{"formula": "RaAlInTe₄", "sg": "I222", "case": "uniaxial [100] strain of +2.4%, laterally clamped", "xc": "LMBJ", "theoretical lowest direct bandgap [eV]": 1.992}
{"formula": "LaRu₂Al₂", "sg": "I4/mmm", "xc": "DFT-PBEsol", "remark": "without LO-TO splitting", "highest-frequency Γ mode without LO–TO splitting [cm-1]": 362}
{"formula": "FeRh₂In", "sg": "P4/mmm", "case": "P = 3 GPa", "xc": "SevenNet-l3i5 (machine-learned potential)", "remark": "doubtful: it relaxed to a cell whose proportions differ from the given one's by over 8%", "cell volume per atom [Å³ per atom]": 15.2}
{"formula": "CsLiZrBr4Cl2", "sg": "C2", "xc": "AM05", "theoretical E_gap [eV]": 3.07}
{"formula": "CdZn3O4", "sg": "R-3m", "xc": "DFT-r2SCAN", "formation energy from the elements [eV/atom]": -1.45}
{"formula": "ordered Sn₀.₃Si₀.₇", "sg": "I4̄m2", "case": "ε_biax = -1.5% in the (001) plane, all other strains zero", "xc": "DFT-r2SCAN", "remark": "without LO-TO splitting", "highest-frequency Γ mode without LO–TO splitting [cm-1]": 484}
{"formula": "Ca₃Ag", "sg": "P6̄m2", "xc": "r2SCAN+D3(BJ)", "D(E) averaged from about 0.2 eV below to about 0.2 eV above EF [states/eV per atom]": 0.836}
{"formula": "CaBi₂S₄", "sg": "R3̄m", "xc": "M05", "theoretical lowest direct bandgap [eV]": 2.891}
{"formula": "NbSnS₂Se₂", "sg": "P6̄m2", "case": "P = 1.5 GPa", "xc": "TPSS", "D(E) averaged from about 0.2 eV below to about 0.2 eV above EF [states/eV per atom]": 0.562}
{"formula": "Ni6BSi2", "sg": "P-62m", "xc": "DFT-PBEsol", "D(E) averaged from about 0.2 eV below to about 0.2 eV above EF [states/eV per atom]": 0.458}
{"formula": "In₂SSe₂", "sg": "Imm2", "xc": "DFT-r2SCAN", "cell volume per atom [Å³ per atom]": 29.0}
{"formula": "ordered Ga₀.₅Al₀.₅N", "sg": "P4/mmm", "case": "P = 6 GPa", "xc": "DFT-r2SCAN", "lattice parameter along the a axis [Å]": 2.903, "c [Å]": 4.110, "mass density [g/cm^3]": 5.979, "mean nearest-neighbour distance [Å]": 2.053, "shortest N nearest-neighbour distance [Å]": 2.053, "longest N bond length in the first coordination shell [Å]": 2.055}
{"formula": "Zr₃ON", "sg": "R32", "xc": "DFT-PBEsol", "theoretical E_gap [eV]": 0.00}
{"formula": "ordered Hf₀.₇₅Ti₀.₂₅O₂", "sg": "C2/m", "case": "constrained to the Hf₃ZrO₈ lattice", "xc": "DFT-r2SCAN", "minimum optical phonon frequency ω_min at the Γ point (imaginary modes negative) [cm-1]": -109.8}
{"formula": "Ru5Ga", "sg": "Cmmm", "xc": "DFT-r2SCAN", "bulk modulus [GPa]": 270}
{"formula": "GaIBr", "sg": "C2/m", "xc": "rVV10", "average electron effective mass [m_0]": 0.28}